| Crystal | Symmetry | System | Method | Result |
|---|---|---|---|---|
| VAu2 | Cmcm | -3% uniaxial strain along [100] | GGA-PBEsol | longest center-to-vertex distance in the Au coordination polyhedron 2.803 Å; average lateral strain 0.917 % |
| MoSi2-type Cr2Al | - | P = 2 GPa | DFT-LDA | electronic DOS in a window of about ±0.2 eV centered on the Fermi energy 0.859 states/eV per atom; average band velocity magnitude at EF 2.737 10⁵ m/s |